Q: What does LAK on r2SCAN geometries give for an O atom (bonded to 2 In and 2 Zn; 3.80 Å from the defect) at interstitial H (charge +1; as a hydroxyl; nearest metals Ga at 2.6 Å, In at 2.6 Å, Zn at 2.6 Å, Zn at 2.9 Å and Ga at 3.2 Å) in amorphous InGaZnO4 (remark: such values missed their lab check; a learned potential made the glass; includes a lasting rearrangement of the glass)?
A: The C_Q(¹⁷O) is -2.83 MHz.

Task: estimate the RPBE on rescaled PBEsol geometries result for the surface step with line direction [-111] on the (211) plane of molybdenum (Im-3m) (unreconstructed, one layer high, from the vicinal (734) surface with terraces 15.5 Å wide) (remark: such dipoles came out smaller than the few measured ones).
Answer: dipole moment per step-edge period μ<sub>step</sub> (positive for a work function decrease) -0.045 D

Task: estimate the RPBE//rev-vdW-DF2 result for the surface reaction Co(CO)<sub>3</sub>(NO)_ads → Co(CO)<sub>2</sub>(NO)_ads + CO_ads over Co(0001) (remark: it probably has a faster way to split; no saddle, as the path falls straight to the products).
Answer: barrier along the proposed path, relative to the gas-phase reactant -0.04 eV

Task: estimate the rev-vdW-DF2 on r2SCAN+rVV10 geometries result for one Na atom on a substrate-free 1H-WS<sub>2</sub> single layer with an isolated S vacancy in the upper atomic plane of S (remark: not checked against measurements).
Answer: E<sub>a</sub> for penetration of the sheet from above, from the landing site 8.49 eV and penetration barrier from below, relative to the landing site 8.12 eV